Calculated properties

bare monoclinic ZrO2(-111), ligand transfer O* + Hacnac → O-H* + acnac* (acnac = 4-iminopent-2-en-2-olate), which hands acnac to a top Zr atom (originally bonded to 6 O), 1.33 nm² cell | r²SCAN+rVV10 | oxygen-zirconium distance in the transition-state geometry, for the bond that forms: 2.20 Å | hydrogen-oxygen distance in the transition-state geometry, for the bond that forms: 1.27 Å | r(H-N) at the TS, bond broken: 1.25 Å | lower bound on the barrier's imaginary frequency along the reaction coordinate at the transition state: 921 cm⁻¹